With r2SCAN with independent particles and HSE06's gap, we obtain for monoclinic SbTeI (antimony telluride iodide) (space group No. 12) a spread of the onset of absorption between polarisations of 0.23 eV, an electronic permittivity by independent particles of 12.11, a limiting solar efficiency of a film 500 nm thick of 20.6 % and an absorption coefficient at 589 nm of 12.42 per μm.
Calculations on the (116) surface of NdCu2Ge2 (space group I4/mmm) with DFT (r2SCAN) yield a surface energy of 1.23 J/m2.